First-principles data

Calculations on wurtzite InN (P63mc) with HSEsol yield a calculated direct gap Eg,dir of 0.690 eV. As measured, it has a band gap of 0.7 eV (300 K, direct).

Calculations on Ge3O6S (No. 63) (P = 2 GPa) with r2SCAN+rVV10 yield a calculated direct gap Eg,dir of 3.102 eV.

With PBE0, we obtain for Pb3Sn2S2Se3 (R3m) (+1.5% biaxial strain in the (001) plane) (remark: doubtful: the step to a band edge, which was taken from another method's bands, may not hold here) a calculated direct gap Eg,dir of 0.883 eV.

With GW (G0W0 from PBE), we obtain for wurtzite AlAs (P63mc) a calculated direct gap Eg,dir of 2.586 eV. As measured, AlAs (F-43m) has a smallest direct gap of 3.1 eV.

Calculations on Mg3SSe2 (No. 156) (-1.5% strain along the [11-20] axis, no transverse cell relaxation) with GW (G0W0 from PBE) yield a calculated direct gap Eg,dir of 3.892 eV.

Calculations on zinc blende GeSi with GW (G0W0 from PBE) yield a calculated direct gap Eg,dir of 2.579 eV.

Calculations on SSeSn (No. 1) (+1% equibiaxial strain in (001)) with PBE+D3(BJ) yield a calculated direct gap Eg,dir of 0.938 eV.

Calculations on Al6N8SiZn (No. 6) (-1.5% equibiaxial strain in (010)) with HSE06@PBE yield a calculated direct gap Eg,dir of 5.304 eV.